Computed values

Q: What does EAM (force field) give for the (111) face of face-centered cubic elemental ruthenium (d_slab = 19.8 Å)?
A: The surface energy is 2.67 J/m2.

Task: estimate the PET-OMat-S (machine-learned potential) result for the (110) face of divanadium nitride (space group I4_1/amd) (d_slab = 7.0 Å).
Answer: surface energy 2.70 J/m2

Task: estimate the r2SCAN result for the (010) surface of cotunnite-type CaH2 (space group Pnma) (7.1 Å film).
Answer: surface energy 0.71 J/m2

Q: What does EAM (force field) give for the (11-20) face of NiCuAl3 (space group P3m1) (d_slab = 4.1 Å)?
A: The surface energy is 1.14 J/m2.

Task: estimate the rev-vdW-DF2 result for the (11-20) surface of CdHgSeTe (space group R3m) (8.9 Å film) (remark: doubtful: it includes the strain energy of another functional's geometry).
Answer: surface energy 0.26 J/m2

Task: estimate the r2SCAN+rVV10 result for the (11-20) face of LaY4N5 (space group R-3m) (d_slab = 3.5 Å).
Answer: surface energy 1.69 J/m2

Q: What does PET-OMat-S (machine-learned potential) give for the (001) face of Ti2GeSi3 (space group P2/c) (d_slab = 6.4 Å)?
A: The surface energy is 1.60 J/m2.

Task: estimate the LAK result for the (010) face of ditantalum pentoxide (space group Pmmn) (d_slab = 19.7 Å) (remark: doubtful: it includes the strain energy of another functional's geometry).
Answer: surface energy 0.83 J/m2